DFT-PBEsol gives Zr diffusion along the coincidence interface of Mo(001) with TiN(001) (matched at 8:9 surface cells, rotated by 45°, TiN strained by -0.7% and -0.7%) (remark: the same calculation in r2SCAN missed its lab check; an idealized interface) a relative energy of substitutional Zr, referenced to the most stable Zr state there of 0.00 eV and an energy of the Zr_Mo–V_Mo pair relative to the most stable Zr state there of 1.01 eV.